DFT results

r2SCAN predicts that Nb5VSn2 in P-4m2 has a resistivity–mean free path product along the worst axis of 24.0 ×10⁻¹⁶ Ω m². r2SCAN gives TaNbMo in Fmm2 a resistivity–mean free path product along the worst axis of 7.25 ×10⁻¹⁶ Ω m².